Computed values

Q: What does GGA-PBE give for Cs2Fe3ZrF12 in R-3m (remark: doubtful)?
A: The largest atomic spin magnetic moment is 3.561 μ_B.